First-principles data

Calculations on ReNbSi in Ima2 with r2SCAN meta-GGA yield a ρλ figure of merit along the worst transport axis of 46.5 ×10⁻¹⁶ Ω m².

Calculations on Ga3Co4Sc2 in C2/m with r2SCAN meta-GGA yield a ρλ figure of merit along the worst transport axis of 58.0 ×10⁻¹⁶ Ω m².

With r2SCAN meta-GGA, we obtain for Hf3Fe2Pd in P4/mmm a ρλ figure of merit along the worst transport axis of 14.6 ×10⁻¹⁶ Ω m² and a transport spin polarization P_t of 51 %.

Calculations on Co3ZrHf2 in Cmmm with r2SCAN meta-GGA yield a ρλ figure of merit along the worst transport axis of 15.7 ×10⁻¹⁶ Ω m² and a transport spin polarization P_t of 52 %.

Calculations on LaYCu4 in Immm with r2SCAN meta-GGA yield a ρλ figure of merit along the worst transport axis of 22.9 ×10⁻¹⁶ Ω m².

With r2SCAN meta-GGA, we obtain for TiHf2S4 in C2/m a ρλ figure of merit along the worst transport axis of 52.8 ×10⁻¹⁶ Ω m².

With r2SCAN meta-GGA, we obtain for Al2Sc5As in I4/mcm a ρλ figure of merit along the worst transport axis of 33.9 ×10⁻¹⁶ Ω m².

Calculations on Zr2Pd9Au in P4/mmm with r2SCAN meta-GGA yield a ρλ figure of merit along the worst transport axis of 72.9 ×10⁻¹⁶ Ω m².

With r2SCAN meta-GGA, we obtain for GdCo2Si2 in I4/mmm a ρλ figure of merit along the worst transport axis of 22.4 ×10⁻¹⁶ Ω m².

With r²SCAN+rVV10, we obtain for V2Te in P4/nmm a ρλ figure of merit along the worst transport axis of 255 ×10⁻¹⁶ Ω m².

Calculations on TiNbMoAl in P4mm with r2SCAN meta-GGA yield a ρλ figure of merit along the worst transport axis of 26.8 ×10⁻¹⁶ Ω m².

With r2SCAN meta-GGA, we obtain for Ir3Zr2Si5 in Ibam a ρλ figure of merit along the worst transport axis of 76.7 ×10⁻¹⁶ Ω m².

With r2SCAN meta-GGA, we obtain for Al3Au4MgY2 in P-4m2 a ρλ figure of merit along the worst transport axis of 20.8 ×10⁻¹⁶ Ω m².

With r2SCAN meta-GGA, we obtain for Ir3Co3Cr2 in Amm2 a ρλ figure of merit along the worst transport axis of 12.4 ×10⁻¹⁶ Ω m² and a transport spin polarization P_t of -47 %.

With r2SCAN meta-GGA, we obtain for Co2TaTi3 in P4/mmm a ρλ figure of merit along the worst transport axis of 22.9 ×10⁻¹⁶ Ω m² and a transport spin polarization P_t of 2 %.

Calculations on In3Nb12Ta in Pmmm with r2SCAN meta-GGA yield a ρλ figure of merit along the worst transport axis of 18.1 ×10⁻¹⁶ Ω m².

With r2SCAN meta-GGA, we obtain for BaMg4Al in Pmma a ρλ figure of merit along the worst transport axis of 51.1 ×10⁻¹⁶ Ω m².

Calculations on Fe2Sb3Se in Pm with r2SCAN meta-GGA yield a ρλ figure of merit along the worst transport axis of 61.8 ×10⁻¹⁶ Ω m² and a transport spin polarization P_t of -4 %.

With r²SCAN+rVV10, we obtain for PdMn2Te6 in P-31m a ρλ figure of merit along the worst transport axis of 22.7 ×10⁻¹⁶ Ω m² and a transport spin polarization P_t of 62 %.

Calculations on SnPd5Ca in P4/mmm with r2SCAN meta-GGA yield a ρλ figure of merit along the worst transport axis of 18.5 ×10⁻¹⁶ Ω m².

With r2SCAN meta-GGA, we obtain for PtRhRu in I4mm a ρλ figure of merit along the worst transport axis of 8.92 ×10⁻¹⁶ Ω m².

Calculations on In2Mg2SrBa in P-3m1 with r2SCAN meta-GGA yield a ρλ figure of merit along the worst transport axis of 33.9 ×10⁻¹⁶ Ω m².

With r2SCAN meta-GGA, we obtain for Ni7CoFe4 in P-1 a ρλ figure of merit along the worst transport axis of 11.2 ×10⁻¹⁶ Ω m² and a transport spin polarization P_t of 84 %.

With r2SCAN meta-GGA, we obtain for Sn3Pt2Y3 in Cmcm a ρλ figure of merit along the worst transport axis of 55.5 ×10⁻¹⁶ Ω m².